Compound; Symmetry; System; Theory; Remark; Result
Hf2CuZn6; P-3m1; (10-10) surface, 9.2 Å film; HSE06; doubtful: it includes the strain energy of another functional's geometry; surface formation energy 1.41 J m⁻²
IrGaGe2; Cmcm; -; BLYP; -; density of states within about 0.2 eV of the Fermi energy 0.212 states/eV per atom
cubic Sr2Ca6Ir; Fm-3m, cubic; (1 1 1) slab, film 6.5 angstroms in thickness; r²SCAN+SOC; doubtful: it includes the strain energy of another functional's geometry; surface formation energy 0.39 J m⁻²
CsRbBr₂F₂; I4mm, No. 107; potassium replacing rubidium, sublattice concentration 1/5; HSE06; -; "lattice constant a 4.202 Å; lattice parameter c 20.14 Å; average distance from the dopant site to its 5 nearest neighbors 2.810 Å; per-atom volume change ΔV/V0 -0.783 %"